chalcopyrite CuBS₂, substitutional selenium impurity at the copper site (Se_Cu), sublattice concentration 1/8; HSE (remark: doubtful: it includes the strain energy of another functional's geometry); substitution energy: 4.2 eV
Ca₂Pt₂In₃Sn in #8; r2SCAN+SOC; density of states within about 0.4 eV of the Fermi level: 0.346 states/eV per atom
HfMn2P2 in I4/mmm; LDA; volume: 12 Å³/atom
In3Ga2P5 in Imm2; PET-MAD-S 1.6 (machine-learned potential); volume: 23 Å³/atom
PbB₄O₇ in #31, substitutional sulfur impurity at the oxygen site (S_O) (site 1 of 4), sublattice concentration 1/28; r²SCAN (remark: doubtful: the cell isn't fully relaxed); substitution energy: 4.7 eV
Sn5S8Se2 in C2/m, sheet, 2 layers; HSE12+SOC; electron affinity: 4.9 eV
Sc₂HfS₄ in #65, neutral vacant scandium site (Va_Sc), simulation box of 28 atoms; HISS; density of states within about 0.4 eV of the Fermi level: 0.269 states/eV per atom
Y₅AsSb₄(110) slab in #139, 12.1-Å-thick slab; GGA-PBEsol; theoretical band gap: 0.0 eV
SrPdIn(101̄0) slab in #189, 19.6-Å-thick slab; HSE (remark: doubtful); density of states within about 0.2 eV of the Fermi level: 0.457 states/eV per atom
Ta₄Pd(010) slab in #69, 9.0-Å-thick slab; r²SCAN; work function: 4.7 eV
AgHgSCl in #51; GGA-PBEsol; formation energy: -0.4 eV/atom
Ba2Ag3Sn5 in C222, Y substituting for Ba, 1 in 6; r²SCAN; density of states within about 0.4 eV of the Fermi level: 0.367 states/eV per atom
NaAgF₂ in #166; LDA; theoretical band gap: 1.9 eV
LaYAgZn in P4mm; r²SCAN; volume: 25 Å³/atom
Au₂InSn, (112̄0) thin film, approximately 8 Å thick, indexed in the unit cell of the ordered structure; GGA-PBEsol; lattice constant a: 6.775 Å; lattice constant b: 7.132 Å; mean distance to the nearest neighbour: 2.750 Å; height between the outermost atoms: 5.400 Å
Nb14ZnSn in P4/mmm, neutral Nb vacancy (site 1 of 5), 32-atom cell, from the pure elements; GGA-PBEsol; formation energy: 2.1 eV
ZrTiTa₂Si₈ in #5, substitutional niobium impurity at the tantalum site (Nb_Ta), sublattice concentration 1/6; r²SCAN; lattice constant a: 3.577 Å; lattice constant b: 14.14 Å; lattice constant c: 7.193 Å; mean distance from the doped site to its 10 nearest neighbours: 2.716 Å; change in volume per atom: 0.060 %
MAX-phase Ta₂GaC, substitutional lithium impurity at the tantalum site (Li_Ta), sublattice concentration 1/16; r²SCAN; substitution energy: 1.0 eV
Zn₂MgCdS₃Se in #6; TASK; theoretical band gap: 3.4 eV
FrRb₂Br₃(101̄0) slab in #164, 4.3-Å-thick slab; SG4; electron affinity: 1.7 eV
NaInGe in #216, neutral vacant indium site (Va_In), simulation box of 24 atoms; LDA; density of states within about 0.4 eV of the Fermi level: 0.264 states/eV per atom
HfZr3SeTe7 in Pm, neutral Te vacancy (site 2 of 7), 24-atom cell; SCAN+rVV10; density of states within about 0.4 eV of the Fermi level: 0.401 states/eV per atom
double perovskite Sr₂AlNbO₆, substitutional rhodium impurity at the aluminum site (Rh_Al), sublattice concentration 1/4; SevenNet-l3i5 (machine-learned potential); substitution energy: 6.2 eV
Ti6BP2 in P-62m, (10-10) surface, 16.9 Å film; GGA-PBEsol; work function: 3.9 eV
La3Fe2B2N3 in I4/mmm, (100) surface, 3.6 Å film; HSE; density of states within about 0.2 eV of the Fermi level: 0.279 states/eV per atom; spin polarisation near the Fermi level: 31.11 %; largest spin moment on one atom: 3.021 μB
Ni₂InSn₂ in #59; rev-vdW-DF2 (remark: doubtful); density of states within about 0.2 eV of the Fermi level: 0.377 states/eV per atom
Ga8N2As3PSb2 in C2; HSE; energy of mixing from Ga4NAs2Sb and Ga4NP2Sb in the I-42m structure: 0.910 meV/atom
WPd₂ in #139; GGA-PBEsol; density of states within about 0.4 eV of the Fermi level: 0.673 states/eV per atom
WTaAs₃(100) slab in #12, 11.0-Å-thick slab; HSE; theoretical band gap: 0.0 eV
VMnCoSi(110) slab in #216, 4.0-Å-thick slab; LDA+SOC (remark: doubtful: it includes the strain energy of another functional's geometry); surface energy: 2.7 J/m2
ScZrGa4 in Imm2, (010) surface, 6.6 Å film; GGA-PBEsol; density of states within about 0.2 eV of the Fermi level: 0.609 states/eV per atom
Y₂CuGeBi in #194; HSE; density of states within about 0.4 eV of the Fermi level: 0.185 states/eV per atom